Computed values

## substitutional tungsten (W_Ga) near the interface in an amorphous Al2O3-on-InGa3Zn2O8 stack, both layers amorphous, d_int = 6.4 Å (in a-InGa3Zn2O8, from interface #1)
HISS results
remark: one site in one model; shallow levels aren't counted; includes a wider rearrangement of the stack
equilibrium charge state for EF = E_VBM of a-InGa3Zn2O8: 3 e
stable charge state at the CBM of amorphous InGa3Zn2O8: 2 e